Within ωB97M-V/SMD//B3LYP-D4 with no outer waters, [Ce(C6H5O7)(OH)(H2O)4]⁻ in aqueous solution (distorted dodecahedral, doublet, ligand bound by 1 alcohol OH and 2 carboxyl O, protonated at coordinated alcohol O; ligand, in any protonation state: citrate) is found to have a smallest Wiberg index between cerium and a coordinated carboxyl oxygen of 0.39, a highest Ce–O(carboxyl) Wiberg bond order of 0.43, a bond order (Wiberg) between Ce and the ligand alcohol OH of 0.31, a Wiberg index W_Ce–OH of 0.67, a smallest Ce–O(water) Wiberg bond index (WBI) of 0.17 and a Ce–H₂O Wiberg bond order (highest value) of 0.27.